First-principles data

Formula & Space group & Case & Theory & Remark & Result \\
\hline
SiH₃OH on Mo(110) & - & - & rev-vdW-DF2 & this method missed its lab check; some starts fell apart, so it may be short-lived & E_ad (negative = bound) -2.58 eV; formation energy taking H₂O(g), SiH₄(g) and H₂(g) as reference states -3.22 eV \\
SiFCH3 adsorbed on Si-terminated C54-TiSi2(111) & - & - & rev-vdW-DF2 & this method missed its lab check & formation energy relative to CH₄(g), SiH₄(g), HF(g) and H₂(g) -1.41 eV \\
antipolar orthorhombic (Pbca) ZrO2 with In on 6.25% of the cation sites and Ta on 6.25% of the cation sites & - & stress-free, one quasi-random Zr28In2Ta2O64 cell & r2SCAN+rVV10 & - & volume per cation site 33.51 Å³ \\
added Al atom in a-InGaZnO₄ & - & +3 charge state, average over supercells & PBEsol on r2SCAN geometries & not checked against measurements; a learned potential made the glass; a lower path may be missing & diffusion barrier for 10 Å of travel starting at the global-minimum site 3.15 eV \\
amorphous In-Ga-Zn oxide (In:Ga:Zn = 1:3:6) & - & O atom (bonded to 1 Ga and 3 Zn; 3.76 Å from the defect) at interstitial H (charge +1; as a hydroxyl; nearest metals Ga at 2.4 Å, Zn at 2.6 Å, Zn at 2.7 Å, Zn at 2.8 Å and Ga at 3.2 Å) & LAK on r2SCAN geometries & such values missed their lab check; a learned potential made the glass; the sign means little, as η is near 1 & ¹⁷O C_Q 3.08 MHz \\
the gas-phase dissociative electron attachment e⁻ + Si(vinyl)F2 → Si(vinyl)F⁻ + F & - & - & ωB97M-V//ωB97X-D3(BJ) & not checked against measurements & thermochemical threshold E_th(0 K) 4.24 eV \\
amorphous SiO2 of ordinary density, built by bond switching & - & one Kr atom, at one cell's bottleneck, in a ring of 7 Si and 7 O atoms, centred 2.22 Å from the nearest atom of the undisturbed glass, closest contact Kr to O 2.69 Å & r2SCAN+rVV10 & this method missed its lab check on average over such films; the glass is a bond-switching model & permeation barrier (highest point on the lowest-barrier path through the glass, relative to the free gas) 2.00 eV; E_a for diffusion (highest transition state on the easiest route through the glass vs. the most stable site) 2.32 eV; permeation-barrier zero-point correction ΔE_ZPE 0.02 eV \\
clean TiN (100) facet & - & tetrakis(dimethylamido)hafnium adsorbed on a full inhibitor layer of bis(dimethylamino)dimethylsilane (bound by SiMe2(NMe2)2 → SiC4H12N* + C2H6N*; 1.1 per nm²), surface cell area 1.78 nm² & r2SCAN+rVV10 & - & nearest-neighbor distance from the molecule's Hf to inhibitor H 2.95 Å; elevation of the precursor's Hf above the highest non-hydrogen atom of the undisturbed layer 3.0 Å; Q_Bader(adsorbate) 0.00 e \\
the reaction CH3CH* → CH3* + CH* on Al-terminated RuAl(100) & - & - & harmonic transition-state theory on r2SCAN+rVV10//rev-vdW-DF2 & the same calculation in rev-vdW-DF2 missed its lab check on barriers & log10 of the rate constant of the forward reaction in s⁻¹ at 200 °C -1.0; log10 of the rate constant of the forward reaction in s⁻¹ at 300 °C 1.5; log10 of the rate constant of the forward reaction in s⁻¹ at 400 °C 3.2; log10 k_b (s⁻¹ per site, unit coverages) at 300 °C 0.0 \\
bare monoclinic HfO2(-111) & - & band of the antisymmetric deformation of CH3 bonded to N (mixed with the umbrella of CH3 bonded to N; the higher in wavenumber of 2 such; 2 modes per cell) at the reacting site after the step SiMe3(NMe2) → SiMe3* + NMe2*, 1.3 nm² cell & r2SCAN+rVV10 & not checked against measurements; the product may have lower forms & IR intensity per cell from the dynamic dipole normal to the surface 5.1 km/mol \\
acid hydrolysis of the Si–N bond in the silicon nitride cluster model Si(NHSiH₃)(NH₂)₂-NH₂ by H₃O⁺ in aqueous solution & - & plus 3 explicit H2O, etchant conc. 1 M, proceeding associatively & ωB97M-V/C-PCM//B3LYP-D4 & this method missed its lab check & ΔG of the reactant complex vs. separated reactants (25 °C) -25.6 kJ/mol; G_rel of the 1st TS (forming Si–O bond, 25 °C, zero at separated reactants) -7.9 kJ/mol; free energy of intermediate 1 (adduct) at 25 °C with respect to the separated reactants -8.3 kJ/mol; Gibbs free energy of the second intermediate (adduct) relative to the separated reactants at 25 °C 2.8 kJ/mol; Gibbs energy ΔG at 25 °C of the third intermediate (an adduct) referenced to infinitely separated reactants -76.0 kJ/mol; ΔG‡ of TS4 (Si–N bond scission) measured from the separated reactants at 25 °C -56.5 kJ/mol \\
LaRh₂P₂ & P4/nmm & at the r2SCAN equilibrium geometry & LAK & - & a-axis ρ₀λ figure of merit in the constant-mean-free-path approximation 15.4 ×10⁻¹⁶ Ω m²; resistivity–mean free path product for transport along c, constant-λ approximation 38.0 ×10⁻¹⁶ Ω m²; constant-mean-free-path ρλ (harmonic mean over the three principal axes) 19.3 ×10⁻¹⁶ Ω m² \\
gaseous BCl2(OSiH3)⁺ & - & doublet, cation of: dichloro(siloxy)borane & ωB97X-D3(BJ) & - & B partial atomic charge (Hirshfeld) 0.29 e; least positive Hirshfeld charge at a single Cl center 0.07 e; max. Hirshfeld charge on one Cl atom 0.22 e; Hirshfeld charge on the siloxo ligand 0.41 e; B Hirshfeld spin population 0.01; minimum Hirshfeld spin population on any Cl atom 0.01 \\
perovskite-type SrHfO₃ co-doped on the Hf sublattice with 1 Y and 1 Ta per 8 formula units & - & lowest arrangement found, stress-free, space group P-1, pseudocubic axes a ≤ b ≤ c, single domain at 0 K and fixed strain & DFT-LDA & the same calculation in r2SCAN+rVV10 missed its lab check & smallest principal value of the zero-frequency dielectric tensor 27.1; intermediate principal value of the static permittivity tensor 33.0; largest principal component of the total (electronic + ionic) static dielectric tensor 38.2 \\
bromellite (beryllium oxide) & - & point defect F_O, lowest-energy configuration for each charge state & r²SCAN & not checked against measurements & V_rel (q = +1, E_F = VBM) 2.1 Å³; relaxation volume of the defect with charge +1, electron chemical potential at the CBM 10.0 Å³; dE_f/dε_∥ ((001) biaxial strain, tension positive, charge state +1, E_F = E_VBM) 8 meV/%; dE_f/dε (uniaxial stress ∥ [100], tensile ε > 0, q = +1, E_F = E_VBM) 3 meV/% \\
WF₆ on 2×1-reconstructed Si₀.₅Ge₀.₅(100) with both atoms of each dimer capped by one Cl & - & coverage 0.82 × 10¹⁴ cm⁻², molecular state & r2SCAN+rVV10 & not checked against measurements; one random arrangement of the alloy & energy of adsorption, negative when adsorption is favorable -0.28 eV \\
SiH₄ on GaN(0001) carrying Cl at a 3:4 ratio to the top Ga atoms & - & coverage 0.95 × 10¹⁴ cm⁻², molecular state & r2SCAN+rVV10 & not checked against measurements; the slab has an unscreened polarization field & energy of adsorption, negative when adsorption is favorable -0.15 eV \\
antipolar orthorhombic (Pbca) Hf0.5Zr0.5O2 with V on 12.5% of the cation sites and compensating vacancies on 3.12% of the cation sites & - & stress-free, one quasi-random Zr14Hf13V4O64 cell & HSE06 on r2SCAN+rVV10 geometries & not checked against measurements & highest occupied state relative to that of the ferroelectric Pca2_1 phase (anion alignment) -0.08 eV; CBM relative to the polar Pca21 phase's CBM, anion-aligned -0.22 eV \\
CH₂CO adspecies on the Si-terminated (011) surface of IrSi (cell axes b < a < c) & - & - & rev-vdW-DF2 & this method missed its lab check on binding energies & ΔG of adsorption at 200 °C and a pressure of 10 Pa, harmonic adsorbate model -0.63 eV; ΔG of adsorption at 300 °C and a pressure of 10 Pa, harmonic adsorbate model -0.35 eV; ΔG of adsorption at 400 °C and a pressure of 10 Pa, harmonic adsorbate model -0.06 eV \\
V_O with added F near the a-HfO₂/a-InGaZn₄O₇ interface & - & distance from interface 1 into the amorphous InGaZn₄O₇: 2.7 Å & HISS & one site in one model; shallow levels aren't counted & stable charge q between the valence and conduction band edges of a-InGaZn₄O₇ 1 e \\
HfO₂ on SiO₂ (both amorphous) & - & O atom (bonded to 2 Si at 1.70 to 1.74 Å and 1 Hf at 2.27 Å; 3.7 Å from the defect's centre; 0.1 Å into the amorphous HfO2 from the interface) at an O vacancy (charge +2; 3.1 Å into the amorphous SiO2 from the interface) in a stack & PBEsol ΔSCF on HSE06 geometries & atoms' shifts narrowly missed their lab check; one small model of the interface; includes a wider rearrangement of the stack & O 1s core-electron binding energy shift (ΔCEBE), zeroed at the interior average of the amorphous HfO₂ film without the defect 2.44 eV; O 1s ΔBE (initial-state part, ref. mean BE inside a-HfO₂ without the defect) 1.53 eV; final-state contribution to the O 1s core-level shift relative to the mean line inside defect-free amorphous HfO₂ 0.91 eV \\
first transition state in the aqueous cleavage of the Ge-Si bond of Ge(SiH3)(OH)2-SiH3 (a cluster model of SiGe) by F⁻ with NH4⁺ & - & 3 further explicit waters, etchant at 1 mol/L, its parts already together, associative path; at this point: Ge-F forms & ωB97M-V/SMD//B3LYP-D4 & - & WBI(Ge–Si_leaving) 0.94; IAO-derived charge of the germanium center 0.85 e; IAO charge on the leaving Si 0.41 e; Wiberg index of the developing Ge···F bond 0.05 \\
Cl on O's site in amorphous InGaZnO4 (cooled at 3 K/ps) & - & at an O site originally bonded to Zn at 2.02 Å, In at 2.07 Å, Zn at 2.10 Å, In at 2.12 Å & DD-PBE0 & a learned potential made the glass; not checked against measurements; one site in one model; includes a lasting rearrangement of the glass & ΔE for filling V_O with ½Cl₂ (q = 0 → +1, E_F = E_CBM, negative if favorable) -1.04 eV; ΔE for filling V_O with ½Cl₂ (q = +2 → +1, E_F = E_CBM, negative if favorable) -2.26 eV \\
Au₃Cd & Pm3̄m & - & r2SCAN+SOC + Boltzmann transport & the same calculation in r2SCAN missed its lab check & phonon-limited electron mean free path at 295 K, calculated as ρλ divided by the phonon-limited resistivity 11.9 nm; current-weighted electron MFP at 295 K 12.4 nm \\
reaction [CoF(H₂O)₅]²⁺(aq) + F⁻(aq) ⇌ [CoF₂(H₂O)₄]⁺(aq) + H₂O & - & - & r2SCAN-D4/SMD//B3LYP-D4 with no outer waters & the same calculation in ωB97M-V/SMD missed its lab check; the method's mean absolute error on like measurements is 8.8 log units & base-10 logarithm of the binding constant K at 25 °C 20.0 \\
gaseous TiF4(C2H4) & - & name: (ethylene)tetrafluorotitanium & ωB97M-V//ωB97X-D3(BJ) & - & Ti 3d AO contribution to the excess-electron MO (fragmented anion) 74 %; F 2p AO contribution to the excess-electron MO (fragmented anion) 14 %; excess-electron orbital weight outside the occupied shells of the isolated atoms (dissociated anion) 9 %; RMS radius of the excess-electron orbital in the fragmented anion 1.1 Å \\
gas-phase reaction AlHF2 → AlF2 + H & - & - & ωB97M(2)//PBE0-D3(BJ) & not checked against measurements & molar reaction enthalpy at 298 K 355.3 kJ/mol \\
tetragonal P42/nmc ZrO₂ with Mg substituting 6.25% of the cation sites and charge-compensating vacancies on 3.12% of the O sites & - & polar-phase (001) in-plane lattice, ε_∥ = -2%, this phase in its lowest-energy epitaxial orientation, single quasirandom Zr₃₀Mg₂O₆₂ supercell & r2SCAN+rVV10 & not checked against measurements & average ion-clamped dielectric constant ε_∞ 4.95 \\
MgCp2 adsorbed on bare rutile SnO2(110) & - & coverage 0.78 × 10¹⁴ cm⁻², molecular state & RPBE-D3//r2SCAN+rVV10 & not checked against measurements; partly dissociated, with a bond stretched by over 18%; depends on the slab's thickness & energy of adsorption, negative when adsorption is favorable -2.75 eV \\
Rh2Si & Pnma & (102) surface, outer planes as cut: Rh/Rh/Rh/Rh at depths of 0.0/0.2/0.3/0.5 Å, axes: 5.5 × 3.9 × 7.4 Å & r2SCAN+rVV10//rev-vdW-DF2 & not checked against measurements & WF 4.75 eV \\
the gas-phase reaction Al(vinyl)Cl2 → AlCl2 + vinyl & - & - & a collision-limit estimate on r2SCAN-D4//PBE0-D3(BJ) & not checked against measurements & log10 of an upper bound on the high-pressure rate constant in s⁻¹ at 200 °C -20.1; log10 of an upper bound on the high-pressure rate constant in s⁻¹ at 300 °C -13.3; log10 of an upper bound on the high-pressure rate constant in s⁻¹ at 400 °C -8.6 \\
interstitial Ag near the interface of amorphous HfO2 on amorphous In3GaZn2O8 & - & 0.5 Å into the amorphous In3GaZn2O8 from interface 2, bonded to 4 O at charge +3, bonded to 3 O + 1 Zn at charge +1 & r²SCAN & one site in one model; shallow levels aren't counted; includes a wider rearrangement of the stack & stable charge state q at E_F = E_V (amorphous In₃GaZn₂O₈) 3 e; stable charge state with the Fermi level at the conduction band minimum of a-In₃GaZn₂O₈ 1 e \\